Calculated properties

crystal	system	theory	remark	result
interstitially dissolved N at the [001] symmetric tilt Σ5 (310) boundary in CsCl-type RhAl	Γ = 1/0.84 atoms/nm²	RPBE	not checked against measurements	Rice-Wang change in cleavage work per impurity atom (negative when embrittling), impurity left in place on cleavage 0.35 eV
Mo substituting for Al at the Σ3 (111)[1-10] symmetric tilt grain boundary in RuAl with the CsCl structure	Γ = 1/0.62 atoms/nm²	RPBE	not checked against measurements; the fracture surfaces are metastable	Rice-Wang change in work of separation per solute atom, solute at its most stable site on either fracture surface (negative if embrittling) -0.62 eV
copper at the Σ5 (210)[001] symmetric tilt grain boundary in fcc rhodium	Γ = 1/0.81 atoms/nm²	GGA-PBEsol	only its sign in r2SCAN was checked against measurements	Rice-Wang change in work of separation per solute atom, solute at its most stable site on either fracture surface (negative if embrittling) -0.62 eV
B at the Mo(001)/TiN(001) coincidence interface	0.79 nm² of interface per solute atom, surface cell ratio 8:9, relative rotation 45°, residual TiN strain -0.7% / -0.7%	RPBE	the same calculation in r2SCAN missed its lab check; an idealized interface, with no sites tried inside the TiN	free-surface minus interface segregation energy per solute atom (Rice-Wang, negative = embrittling), with the solute on the TiN fracture surface 2.77 eV